Calculated properties

At the HSE06 level, a silicon vacancy close to the interface between a SiO2 overlayer and 4H-SiC(1-100) (1.0 Å into the 4H-SiC from interface 1, at a site bonded to 3 C + 1 O) (remark: one site in one model; its rebonding leaves an atom further out short of a bond) shows a total spin magnetisation in charge state -4 of 0.00 μB and a smallest C-C interatomic distance across the vacant site (charge state -4) of 3.22 Å.
According to HSE06, S added to a Ga dangling bond backed by two As and one O, near the interface between Al2O3 and the cation-terminated (001) face of In0.5Ga0.5As (0.4 Å into the In0.5Ga0.5As from interface 1, the upper cation-terminated (001) face of In0.5Ga0.5As against Al2O3) (remark: one site in one model; the passivant also bonds to other atoms) has a total spin magnetisation in charge state 0 of 1 μB, a shortest bond distance from the S atom, to a neighbouring Ga, charge state 0 of 2.250 Å, an IAO charge of the S atom, charge state 0 of -0.31 e and a largest local magnetic moment by Hirshfeld analysis, on S, charge state 0 of 0.39 μB.
According to HSE06, B substituting for the Si atom at a dangling-bond site (three Si back bonds) near the Si2N2O/Si(001) interface (1.0 Å into the Si from interface 2) (remark: one site in one model) has a total spin magnetisation in charge state 0 of 0.00 μB, a shortest bond distance from the B atom, to a neighbouring Si, charge state 0 of 2.068 Å and an IAO charge of the B atom, charge state 0 of -0.39 e.
At the HSE06 level, an N dangling bond back-bonded to two Si with F added, near the interface of Si3N4 with the polar faces of GaN (5.4 Å into the amorphous Si3N4 from interface 1, the Ga face, (0001), of GaN against Si3N4) (remark: one site in one model) shows a total spin magnetisation in charge state 0 of 0.00 μB, a shortest bond distance from the F atom, to a neighbouring N, charge state 0 of 1.421 Å and an IAO charge of the F atom, charge state 0 of -0.23 e.
According to HSE06, an O vacancy with added 2 H near the interface of monoclinic HfO2(001) on amorphous SiO2 (2.0 Å into the amorphous SiO2 from interface 1) (remark: one site in one model; the passivant doesn't stay bonded at the defect) has a total spin magnetisation in charge state +3 of 1 μB and a largest local magnetic moment by Hirshfeld analysis, on Hf, charge state +3 of 0.39 μB.
At the HSE06 level, defect complex of C_O and F near the interface of amorphous HfO2 on amorphous InGaZnO4 (6.1 Å into the amorphous InGaZnO4 from interface 1) (remark: one site in one model) shows a total spin magnetisation in charge state +4 of 1 μB and a largest local magnetic moment by Hirshfeld analysis, on C, charge state +4 of 0.50 μB.